SiTe (Imma, orthorhombic)
functional: r2SCAN+D3(BJ)
volume per atom: 31 Å³/atom

VGe2 (vanadium germanide) (Fddd, orthorhombic)
functional: rMS-RPBEl
remark: doubtful: it includes the strain energy of another functional's geometry
ΔE_f: -0.2 eV per atom

CdAg3 (Pm-3m)
functional: DFT-r2SCAN
DOS near E_F (about ±0.2 eV): 0.261 states/eV per atom
mean magnitude of the group velocity on the Fermi surface: 13.36 10⁵ m/s
Voigt–Reuss–Hill shear modulus: 27.46 GPa
E_VRH: 75.20 GPa
C11: 114.5 GPa
C12: 86.75 GPa

Ta-Ti-Co compound TaTiCo2 (P4/mmm, tetragonal), -3% axial strain in the [001] direction
functional: DFT-PBEsol
volume per atom: 13 Å³/atom

Pd-In-Sn compound Pd4In3Sn3 (P2/c, monoclinic)
functional: DFT-PBEsol
computed bandgap: 0.0 eV

SnZn7Se4Te4 (Pm, monoclinic)
functional: r2SCAN+rVV10
crystal density: 6.564 g/cm³
average nearest-neighbor distance: 2.647 angstrom
unit-cell edge length a: 7.955 angstrom
length of lattice vector b: 3.939 angstrom
c-axis lattice parameter: 11.98 angstrom
lattice angle β of the conventional cell: 109.0 °

Nb3W4Mo (P4/mmm), -2% uniaxial strain along [110]
functional: DFT-PBEsol
R at 589 nm: 59.01 %
refractive index at a wavelength of 589 nm: 3.509
Im(ñ) at 589 nm: 3.730
refractive index at a wavelength of 193 nm: 0.994
Im(ñ) at 193 nm: 3.205

Rh-Ru compound Rh4Ru (R-3m, rhombohedral)
functional: DFT-HSE06
ΔE_f: 0.0 eV per atom